Pt4SSe5Te2 (space group P1, triclinic) by optB88-vdW (remark: doubtful: it includes the strain energy of another functional's geometry) -> energy of mixing from Pt2Se3Te and Pt2S3Te in the Cm structure 4.825 meV/atom